{"compound": "Bi₃IrO₇", "space_group": "P-1", "system": "Bi–Ir antisite pair, charge: 0", "method": "r2SCAN", "energy to exchange two nearby atoms [eV]": 1.86}
{"compound": "Y3Au7Ga4", "space_group": "C2/m", "system": "Au and Ga on each other's sites, charge: 0", "method": "r2SCAN", "energy to exchange two nearby atoms [eV]": 0.08}
{"compound": "NbPtSi", "space_group": "Pnma", "system": "Nb–Pt antisite pair, charge: 0", "method": "r2SCAN", "energy to exchange two nearby atoms [eV]": 2.11}
{"compound": "thiospinel CuIr₂S₄", "space_group": "Fd-3m", "system": "Cu–Ir antisite pair, charge: 0", "method": "r2SCAN", "energy to exchange two nearby atoms [eV]": 1.93}
{"compound": "Hf₅Te₄", "space_group": "I4/m", "system": "Hf–Te antisite pair, charge: 0", "method": "r2SCAN", "energy to exchange two nearby atoms [eV]": 3.88}
{"compound": "C40 NbSi₂", "system": "Nb–Si antisite pair, charge: 0", "method": "r2SCAN", "energy to exchange two nearby atoms [eV]": 4.74}
{"compound": "NdZn₁₁", "space_group": "I4₁/amd", "system": "Nd–Zn antisite pair, charge: 0", "method": "r2SCAN", "remark": "ends as another defect, in which an exchanged atom lies far from the site that it was given", "energy to exchange two nearby atoms [eV]": 3.50}
{"compound": "LaNbO₃(TeO₃)", "space_group": "P-1", "system": "Nb–Te antisite pair, charge: 0", "method": "r2SCAN", "energy to exchange two nearby atoms [eV]": 1.18}
{"compound": "MoO(PO₄)", "space_group": "P4/n", "system": "O–P antisite pair, charge: 0", "method": "r2SCAN+U+rVV10", "remark": "ends as another defect, in which an exchanged atom lies far from the site that it was given", "energy to exchange two nearby atoms [eV]": 11.37}
{"compound": "As₂Se₃", "space_group": "C2/m", "system": "As–Se antisite pair, charge: 0", "method": "r2SCAN+rVV10", "energy to exchange two nearby atoms [eV]": 1.22}
{"compound": "B19 MoRh", "system": "Mo–Rh antisite pair, charge: 0", "method": "r2SCAN", "energy to exchange two nearby atoms [eV]": 0.90}
{"compound": "CsRh5S8", "space_group": "C2/m", "system": "Cs and Rh on each other's sites, charge: 0", "method": "r2SCAN", "remark": "ends as another defect, in which an exchanged atom lies far from the site that it was given", "energy to exchange two nearby atoms [eV]": 6.07}
{"compound": "CaAs₂O₆", "space_group": "P-31m", "system": "As–Ca antisite pair, charge: 0", "method": "r2SCAN", "energy to exchange two nearby atoms [eV]": 8.32}
{"compound": "alpha-TiO", "system": "O–Ti antisite pair, charge: 0", "method": "r2SCAN+U", "remark": "ends as another defect, in which an exchanged atom lies far from the site that it was given", "energy to exchange two nearby atoms [eV]": 2.06}
{"compound": "antiperovskite Y₃InC", "system": "In–Y antisite pair, charge: 0", "method": "r2SCAN", "energy to exchange two nearby atoms [eV]": 5.93}
{"compound": "Pr₃WO₆(BO₃)", "space_group": "P6₃", "system": "Pr–W antisite pair, charge: 0", "method": "r2SCAN", "energy to exchange two nearby atoms [eV]": 5.74}
{"compound": "Bi₂GeTe₄", "space_group": "R-3m", "system": "Bi–Ge antisite pair, charge: 0", "method": "r2SCAN+rVV10", "energy to exchange two nearby atoms [eV]": 0.14}
{"compound": "Sc₄MgO", "space_group": "C2/c", "system": "Mg–Sc antisite pair, charge: 0", "method": "r2SCAN", "energy to exchange two nearby atoms [eV]": 0.12}
{"compound": "MgNiAl₄", "space_group": "Pmma", "system": "Al–Mg antisite pair, charge: 0", "method": "r2SCAN", "energy to exchange two nearby atoms [eV]": 0.76}
{"compound": "normal spinel Mg₂SnO₄", "system": "Mg–Sn antisite pair, charge: 0", "method": "r2SCAN", "energy to exchange two nearby atoms [eV]": 1.60}
{"compound": "Ge₃SiO₈", "space_group": "P3₂21", "system": "Ge–Si antisite pair, charge: 0", "method": "r2SCAN", "energy to exchange two nearby atoms [eV]": 0.01}
{"compound": "MgZnTeSe", "space_group": "R3m", "system": "Mg–Zn antisite pair, charge: 0", "method": "r2SCAN+rVV10", "energy to exchange two nearby atoms [eV]": 0.35}
{"compound": "MnSn₂", "space_group": "I4/mcm", "system": "Mn–Sn antisite pair, charge: 0", "method": "r2SCAN", "energy to exchange two nearby atoms [eV]": 1.66}
{"compound": "TiW₇", "space_group": "Im-3m", "system": "Ti–W antisite pair, charge: 0", "method": "r2SCAN", "energy to exchange two nearby atoms [eV]": -0.07}
{"compound": "Sc3RuSi3", "space_group": "Pnma", "system": "Ru and Si on each other's sites, charge: 0", "method": "r2SCAN", "energy to exchange two nearby atoms [eV]": 1.83}
{"compound": "Zr2Ge", "space_group": "P-62m", "system": "Ge and Zr on each other's sites, charge: 0", "method": "r2SCAN", "energy to exchange two nearby atoms [eV]": 3.89}
{"compound": "La₂Mg₁₆Ag", "space_group": "R3m", "system": "Ag–Mg antisite pair, charge: 0", "method": "r2SCAN", "energy to exchange two nearby atoms [eV]": -0.55}
{"compound": "Zr₄AgC₃", "space_group": "P6₃/mmc", "system": "Ag–Zr antisite pair, charge: 0", "method": "r2SCAN", "energy to exchange two nearby atoms [eV]": 2.84}
{"compound": "ZrTe₃", "space_group": "P2₁/m", "system": "Te–Zr antisite pair, charge: 0", "method": "r2SCAN+rVV10", "remark": "ends as another defect, in which an exchanged atom lies far from the site that it was given", "energy to exchange two nearby atoms [eV]": 2.68}
{"compound": "Al₂SbAs", "space_group": "P-4m2", "system": "As–Sb antisite pair, charge: 0", "method": "r2SCAN+rVV10", "energy to exchange two nearby atoms [eV]": -0.17}
{"compound": "SrPd", "space_group": "Cmcm", "system": "Pd–Sr antisite pair, charge: 0", "method": "r2SCAN", "energy to exchange two nearby atoms [eV]": 4.14}
{"compound": "C₆O₁₀N₁₀F₂", "space_group": "P2₁/c", "system": "F–O antisite pair, charge: 0", "method": "r2SCAN+rVV10", "energy to exchange two nearby atoms [eV]": 0.32}